At the DD-PBE0 on HSE06 geometries level, substitutional chlorine (ClSi) in c-elemental silicon (charge 0, spin 1/2, about C1 symmetry, nucleus: Cl with 1 Si at 2.15 Å, part of the defect, 3.02 Å from the atom with the most spin) (remark: may be spin-contaminated) shows an eQV_zz/h for ³⁵Cl of -29.0 MHz and an atomic spin population (Voronoi partitioning) of 0.053 electrons.